Na2Li2V4Se5S3 (Cm, monoclinic) by MACE-MPA-0 (machine-learned potential) => energy of mixing from NaLiV2S4 and NaLiV2Se4 in the P-3m1 structure 16.62 meV/atom
ordered Sn0.5Ge0.5 (P21, monoclinic), neutral V_Ge (site 1 of 3), in the tin-rich limit, using a cell of 24 atoms by MS-B86bl (remark: doubtful: it includes the strain energy of another functional's geometry) => formation energy 1.33 eV